DFT results

DFT (r2SCAN) run on Zn guest atoms at the symmetric (202̄1)[12̄10] tilt boundary of hcp Ru, areal solute density 1.39 atoms/nm² (remark: this method missed its lab check) finished: segregation energy from its most stable site in bulk Ru (negative if bound) (most stable site) = -0.75 eV